Simulation summary

ordered W0.5Mo0.5Se2 (C2/m), 2D slab, 3 layers by PBE+D3(BJ) -> energy of cleavage 0.60 J m⁻²